Simulation summary

Q: What does r2SCAN+rVV10 give for ErBi (Fm-3m)?
A: The 5d orbital population per Er atom (occupied states) is 2.0, the 6s orbital population per Bi atom (occupied states) is 1.6, the mean energy of the filled bismuth 6s states measured from the Fermi level is -10.97 eV, the 6p orbital population per Bi atom (occupied states) is 3.9 and the mean energy of the filled bismuth 6p states measured from the Fermi level is -2.46 eV.